First-principles data

LDA on r²SCAN+rVV10 geometries run on Hf_Ti at the 180° (100) domain wall in tetragonal BaTiO₃, epitaxially strained to SrTiO₃ (a and b fixed), charge state q = 0, defect at fractional coordinates (0.5, 0.5, 0.5) of the non-polar parent cell, one defect per 65 Å² of wall (remark: not checked against measurements) finished: defect binding energy at the domain wall, where positive values favour binding = 0.024 eV, defect energy offset between the two domains, magnitude = 0.000 eV
DD-RSH-CAM run on cubic diamond (C), hydrogen interstitial (remark: not checked against measurements) finished: ZPL (e⁻ capture at q = +1) = 3.82 eV, lattice reorganization energy λ (e⁻ capture, initial q = +1) = 1.24 eV, average phonon energy for electron capture in charge state +1 = 111 meV, lower limit of the Huang-Rhys parameter for electron capture at q = +1 = 11.2, classical barrier height Eb for radiationless electron capture at defect charge +1 = 1.35 eV, peak photon energy emitted if electron capture by the +1 charge state is radiative = 2.58 eV
LDA run on antipolar Pbca polymorph of ZrO₂ co-substituted with gadolinium (6.25% of metal sites) and scandium (6.25% of metal sites) and compensated by oxygen vacancies (3.12% of oxygen sites), relaxed lattice parameters and positions (zero stress), one Zr₂₈Gd₂Sc₂O₆₂ SQS, no configurational averaging (remark: not checked against measurements) finished: minimum pseudocubic lattice parameter = 5.030 Å, intermediate pseudocubic lattice constant = 5.063 Å, longest pseudocubic lattice parameter = 5.191 Å
harmonic transition-state theory on RPBE//rev-vdW-DF2 run on H-loss step CH₂CCHCC* → CHCCHCC* + H* on the ScSi(010) slab (Sc/Si-terminated, bulk cell edges c < a < b) finished: decadic logarithm of the forward rate coefficient in s⁻¹ at 200 °C = 4.0, decadic logarithm of the forward rate coefficient in s⁻¹ at 300 °C = 5.6, decadic logarithm of the forward rate coefficient in s⁻¹ at 400 °C = 6.8, log10 of the reverse rate coefficient in s⁻¹ per surface site at 300 °C, for unit coverages of the reacting species = 5.7